Computed values

| Crystal | Space group | Method | Softest optical mode frequency at q = 0 (negative if unstable) [1/cm] | Relative permittivity ε<sub>r</sub> (electronic contribution, averaged over directions) | Orientationally averaged refractive index in the long-wavelength limit |
|---|---|---|---|---|---|
| K<sub>2</sub>SnMg<sub>2</sub>Te<sub>4</sub> | C2/m | DFT (PBEsol) | 37.55 | 7.491 | 2.737 |